Computed values

Compound	Method	Remark	Work of separation of the perfect crystal along the grain boundary planes [J m⁻²]
Σ17 STGB with boundary plane (334) and tilt axis [1-10] in cubic-diamond Si	r2SCAN meta-GGA	not checked against measurements	3.10